Simulation summary

single Zn atom on unsupported 1H-phase WS₂ monolayer with one substitutional O at an upper-face S site, at the saddle point for penetration through the sheet; r2SCAN+rVV10; height above the mid-plane of the sheet 0.67 angstrom; Bader charge of Zn 0.74 e; Hirshfeld-partitioned spin magnetization on Zn 0.00 Bohr magnetons; total magnetization 0 Bohr magnetons; closest Zn–O distance 1.84 angstrom; closest Zn–S distance 2.24 angstrom
interstitial Ga in phosphosilicate glass, one P to every eight Si, charge state q = 0, lowest-energy site per supercell, averaged over supercells; HSE06 on r2SCAN geometries (remark: not checked against measurements; the glass is a bond-switching model); incorporation energy relative to an isolated Ga atom -0.23 eV
gas-phase dissociative ionization e⁻ + Se(NH2)(OiPr) → Se(NH2) + OiPr⁺ (rearranged) + 2 e⁻; r2SCAN-D4//ωB97X-D3(BJ) (remark: not checked against measurements); Eth (thermochemical, 0 K) 7.80 eV
Ni₃Si [No. 221], cell and coordinates from the r²SCAN meta-GGA; PBEsol + Boltzmann transport with a constant relaxation time (remark: the same calculation in r2SCAN missed its lab check on Hall coefficients for a constant mean free path; the mean Hall coefficient's sign depends on the scattering that is assumed); ordinary low-field Hall coefficient RH at 295 K (negative for electrons) -8.39 ×10⁻¹⁰ m³/C
gas-phase ion-pair formation e⁻ + aniline → C6H6N⁺ (SMILES [NH]c1ccccc1) + H⁻ + e⁻; ωB97M-V//ωB97X-D3(BJ) (remark: not checked against measurements); Eth (thermochemical, 0 K) 11.09 eV
single Ir atom on freestanding 1H-TaS₂ monolayer with an S divacancy formed by removing the top and bottom S atoms of one column; r2SCAN+rVV10 on rev-vdW-DF2 geometries (remark: not checked against measurements; leaving the opening costs more; noisy, as this method makes the sheet falsely magnetic); barrier to cross the sheet from its landing position 1.60 eV
amorphous GaZnO_x (Ga/Zn = 2/1), metal with the most spin at an O vacancy (charge +1); LAK on r2SCAN geometries (remark: not checked against measurements; a learned potential made the glass; the isotropic part lacks core polarization; such forms are almost never the stable ones; some sites may ionize in a larger cell); isotropic ⁶⁹Ga hyperfine coupling (mean over 23 sites where that is Ga) 2019 MHz; isotropic ⁶⁹Ga hyperfine coupling (lowest of 23 sites where that is Ga) 959 MHz; isotropic ⁶⁹Ga hyperfine coupling (highest of 23 sites where that is Ga) 3433 MHz; scatter (1σ) of the isotropic ⁶⁹Ga hyperfine coupling (over 23 sites where that is Ga) 808 MHz; isotropic ⁶⁹Ga hyperfine coupling (mean over the 20 sites where it's bonded to 3 O) 2122 MHz; isotropic ⁶⁹Ga hyperfine coupling (mean over the 3 sites where it's bonded to 4 O) 1335 MHz
Ir [No. 225], decohesion between adjacent (311) planes; DFT (r2SCAN) (remark: this method missed its lab check; leaves out plastic flow and lattice trapping); lowest mode-I Griffith critical stress intensity KG among all crack-front directions 1.97 MPa m^0.5; Griffith K_Ic for the toughest crack-front direction 2.00 MPa m^0.5
pair of neutral Ar and K atoms in vacuum, zero of energy at infinitely separated atoms, lowest electronic state obtained; scalar-relativistic PBE0 (remark: not checked against measurements); interatomic potential at 2.8 Å 0.258 eV; interatomic potential at 3 Å 0.148 eV; interatomic potential at 3.25 Å 0.082 eV; interatomic potential at 3.5 Å 0.049 eV
O on Bi's site in free-standing monolayer BiOCl; r2SCAN+rVV10 (remark: a further charge may be stable); charge state with the lowest formation energy at midgap EF -1 e
bare W(110) surface, reaction HfCp(NMe2)3 → C11H22HfN3* + H* (by C-H scission; HfCp(NMe2)3 = (cyclopentadienyl)tris(dimethylamido)hafnium) at a full inhibitor layer of CF3COOH (bound by CF3COOH → C2OF3* + O* + ½ H2; 3.4 per nm²), less one molecule per cell,, lateral cell area: 1.48 nm²; r2SCAN+rVV10 (remark: not checked against measurements); ΔE‡ relative to the separated reactants -1.41 eV; reaction barrier from the adsorbed state 0.05 eV; ΔE‡ shift of the TS level by the inhibitor (inhibited − uninhibited, best site on each) 1.81 eV
zinc-blende InP [F-43m], N on P's site, in its lowest form at each charge; hybrid DFT (HSE06); Ω_rel at q = 0 -25.6 Å³; strain derivative of the formation energy in charge state 0 under tensile biaxial strain in the (001) plane 103 meV/%; slope of defect formation energy vs. axial tensile strain, uniaxial stress in the [110] direction, q = 0 51 meV/%
isolated system of two neutral arsenic atoms, classical trajectories on the repulsive branch of the lowest potential curve found, at the stated c.m. energy; scalar-relativistic r2SCAN (remark: not checked against measurements); transport cross section at 100 eV 3.91 Å²; transport cross section at 300 eV 2.44 Å²; transport cross section at 1000 eV 1.37 Å²; transport cross section at 3000 eV 0.709 Å²
Co [No. 194], cleavage along a (0001) plane doped with Ni at Co sites, Γ_Ni = 4.78 nm⁻² (1 per 4 primitive 2D cells), cell charge q = 0, cleaved between atomic planes spaced by 1.98 Å; DFT (PBEsol); decohesion energy without relaxation at a separation of 2.2 Å beyond the equilibrium interplanar spacing 4.732 J/m^2; ideal work of separation (rigid, fully separated) 5.085 J/m^2
Si, substitutional As atom paired with an interstitial C atom (As_Si–Cᵢ), charge 0, spin 1/2, about Cs symmetry, nucleus: Si with 1 C at 1.85 Å and 3 Si at 2.35 to 2.44 Å, 1.85 Å from the atom with the most spin; r2SCAN on HSE06 geometries (remark: sensitive to the k-mesh; the isotropic part lacks core polarization); isotropic hyperfine constant a(²⁹Si) 32.1 MHz; ²⁹Si anisotropic HFCC A_aniso (A∥ = A_iso + 2A_aniso) -1.01 MHz
SiO2 on the polar faces of 4H-SiC (model 4), C atom (bonded to 1 N at 1.56 Å and 3 Si at 1.93 to 1.95 Å; bonded to the added N; 1.3 Å into the 4H-SiC from the interface at the Si face (0001) of 4H-SiC) at a C dangling bond (backed by three C, a C on a Si site of the top layer) with N in place of the C (charge 0; 0.9 Å into the 4H-SiC from the interface at the Si face (0001) of 4H-SiC) in a stack; HSE06 ΔSCF (remark: atoms' shifts narrowly missed their lab check; one small model of the interface); C 1s binding energy shift with respect to the average in the interior of defect-free 4H-SiC 1.28 eV
gas-phase dissociation ScCp → Sc + Cp; B2GP-PLYP-D3(BJ)//ωB97X-D3(BJ) (remark: not checked against measurements); ΔE_diss(0 K) 3.54 eV
dication [Ga(C₃H₃O₄)(H₂O)₅]²⁺ in water, octahedral, singlet, ligand bound by 1 carboxyl O, protonated at carboxyl O; ligand, in any protonation state: malonate; ωB97M-V/SMD//B3LYP-D4 with 12 explicit outer waters; intrinsic atomic orbital charge summed over the explicit outer waters 0.82 e
Ga substituting for one Ta atom at a depth of 1.3 Å in Al-terminated Al₃Ta(110), relaxed Ga position: off-site; rev-vdW-DF2; z(Ga) − z(top atoms of clean surface) -0.35 angstrom; Ga displacement from the ideal lattice site 0.91 angstrom; distance between Ga and the closest Al atom 2.71 angstrom; Bader charge on Ga -0.73 e; maximum host-atom displacement Δr_max 0.23 angstrom
fluorine substituting for oxygen in amorphous indium gallium zinc oxide (In:Ga:Zn = 1:1:4), charge +1, as a fluoride ion, with F bonded to Zn at 2.04 Å, Zn at 2.09 Å, In at 2.22 Å; DFT (r2SCAN) (remark: a learned potential made the glass); ω_max of the defect (harmonic, host fixed) 378 1/cm; Bader charge of that F -0.80 e
h-BN [P63/mmc], Ni on B's site; r2SCAN+rVV10; nearest-neighbour Ni–N distance, charge state -1 1.84 angstrom; off-centre displacement of the Ni atom at charge -1 1.18 angstrom; nearest-neighbour Ni–N distance, charge state -2 1.90 angstrom; off-centre displacement of the Ni atom at charge -2 1.44 angstrom
pristine NiSi(010) in the Pnma setting with b as the smallest lattice parameter, F atom (in F5W; bonded to W, and to Si of the surface) of reacted WF6 (split into F5W (on Si) and F (on Si)), adsorption density 0.89 nm⁻²; PBEsol ΔSCF on r2SCAN+rVV10 geometries (remark: its lab check passed, but had no case like this; the thin slab distorts; the surface is metastable, as it has a lower form; other products may be lower); F 1s binding energy (referenced to the Fermi level, calibrated to one measured line) 686.09 eV
gaseous Hf(OEt)2, name: diethoxohafnium; ωB97M-V//ωB97X-D3(BJ); spin multiplicity of the ground state 1
amorphous InGaO_x (In/Ga = 2/1), O atom (bonded to 3 In and 1 Ga; 3.02 Å from the defect) at interstitial H (charge -1; as H on metal; nearest metals In at 1.9 Å, In at 2.0 Å, In at 2.4 Å, Ga at 2.7 Å and Ga at 3.2 Å); HSE06 on r2SCAN geometries (remark: such values missed their lab check; a learned potential made the glass; usually not the lowest form at this charge); electric quadrupole coupling constant C_Q of the O-17 nucleus 2.66 MHz
gas-phase reaction Zn(OEt)2 → Zn(OH)(OEt) + C2H4; transition-state theory on PBE0-D3(BJ) (remark: not checked against measurements); log10 of the first-order rate coefficient at the high-pressure limit, in s⁻¹, at 200 °C -13.4; log10 of the first-order rate coefficient at the high-pressure limit, in s⁻¹, at 300 °C -8.6; log10 of the first-order rate coefficient at the high-pressure limit, in s⁻¹, at 400 °C -5.2
wet-etch step in which aqueous F⁻ breaks the Ti-O bond of the TiO₂ cluster model Ti(OH)₃-OTi(OH)₃, 3 additional explicit H₂O, etchant at 1 mol L⁻¹, path starting with binding of the new group at the metal center; LC-ωPBE-D3(BJ)/SMD//B3LYP-D4 (remark: this method missed its lab check; includes the metal's uptake of water; the metal may hold too few waters; forms with a further bridge, which can be much lower, were left out); reactant-complex free energy at 25 °C, referenced to the free reactants 13.5 kJ/mol; relative Gibbs energy of TS1 (Ti-F formation, 25 °C, separated reactants taken as zero) 28.4 kJ/mol; intermediate free energy referenced to the free reactants (bond not yet broken, entering group other than water bonded to the metal, 25 °C) -7.9 kJ/mol; G_rel(TS2) at 25 °C (Ti–O bond rupture, isolated reactants = 0) 33.7 kJ/mol; ΔG(separated reactants → product complex) at 25 °C 19.3 kJ/mol
gas-phase dissociative ionization e⁻ + SbHMe2 → SbMe2⁺ + H + 2 e⁻; ωB97M-V//ωB97X-D3(BJ) (remark: not checked against measurements); Eth (thermochemical, 0 K) 10.26 eV
EI fragmentation GeCl₂(NH₃) + e⁻ → [NH₃]⁺ + GeCl₂ + 2e⁻ (gas phase); CCSD(T)//ωB97X-D3(BJ) (remark: not checked against measurements); Eth (thermochemical, 0 K) 10.97 eV
zinc cluster (n = 6) on a bare AlN(101̄0) substrate, lowest-energy structure found, unreacted with the surface; DFT (PBEsol) (remark: the same calculation in r2SCAN+rVV10 missed its lab check; a larger cell may hold a lower, longer shape); per-atom dissociation energy of the supported cluster into isolated adatoms 0.23 eV; reaction energy for cluster(N) → cluster(N−1) + isolated adatom, all adsorbed 0.10 eV; formation energy per metal atom (reference: bulk metal) 0.39 eV; E_bind per atom, free-atom reference (positive = stable) 1.19 eV; dissociation energy into adsorbed 4-atom and 2-atom clusters 0.92 eV; dissociation energy into adsorbed 3-atom and 3-atom clusters 1.03 eV
gas-phase ion-pair formation e⁻ + BH2Et → BHEt⁺ + H⁻ + e⁻; PBE0-D3(BJ)//ωB97X-D3(BJ) (remark: not checked against measurements); Eth (thermochemical, 0 K) 10.60 eV
a single Ru adatom on Os(0001); transition-state theory on RPBE with r2SCAN+rVV10's prefactor (remark: the same calculation in r2SCAN+rVV10 missed its lab check on barriers; functionals disagree on its spin); surface-diffusion hop rate per path, lowest-barrier direction, 25 °C 450 s⁻¹; surface-diffusion hop rate per path, lowest-barrier direction, 100 °C 42000 s⁻¹; surface-diffusion hop rate per path, lowest-barrier direction, 250 °C 7.6e+06 s⁻¹; surface-diffusion hop rate per path, lowest-barrier direction, 400 °C 1.3e+08 s⁻¹
decomposition step of surface-bound cyclic C(O)CH₂CHCHCHCHCHCH to cyclic C(O)CHCHCHCHCHCHCH plus adsorbed H on Cu(111); r2SCAN+rVV10//rev-vdW-DF2 (remark: the same calculation in rev-vdW-DF2 missed its lab check); forward barrier Ea,fwd, referenced to the adsorbed reactant 1.16 eV; TS energy vs. gas-phase reactant -0.75 eV